DFT results

DFT-HSE06 predicts that a complex of a Si dopant on a B site and a C dopant on a N site in hexagonal BN (at the measured lattice, charge +1, spin 1/2, about Cs symmetry, nucleus: B with 2 N at 1.43 to 1.44 Å and 1 C at 1.51 Å, 1.51 Å from the atom with the most spin, mean of 2 alike) has a nuclear quadrupole coupling constant of ¹¹B of 4.06 MHz, a η_EFG of 0.09, an atomic spin population (Voronoi partitioning) of 0.026 electrons and a spin-up minus spin-down s occupation in the atom's PAW sphere of -0.004 electrons.